VRh3Ga2 (P4/mmm) by PET-OMat-S (machine-learned potential) => stiffness matrix element C44 96.67 GPa, Poisson's ratio (Voigt–Reuss–Hill average) 0.320, longitudinal sound velocity vl (polycrystalline) 5.428 km s⁻¹, polycrystalline shear wave velocity 2.791 km s⁻¹, Debye temperature derived from elastic moduli 386.7 K
InAl3Bi4 (P3m1) by DFT-PBEsol (remark: without LO-TO splitting) => highest optical phonon frequency at Γ 284 cm^-1